crystal & system & theory & remark & reaction energy including product desorption [eV] & surface reaction energy excluding product desorption [eV] & E_des of the gaseous product [eV] \\
\hline
H-covered Ge(001)-2×1 & reaction H* + H* → H2(g) (recombinative desorption) with one atom from each of two neighbouring top atoms that aren't dimerised (GeH-H and GeH-H), 2.56 nm² cell & RPBE//r²SCAN+rVV10 & not checked against measurements & -0.29 & -0.31 & 0.01 \\